Calculated properties

## P impurity at the hcp Ru (11-22)[1-100] symmetric tilt GB, 1.06 solutes per nm² of boundary
RPBE results
remark: the same calculation in r2SCAN missed its lab check
E_seg at the most stable site (reference: most stable site in bulk Ru, negative = bound): -0.61 eV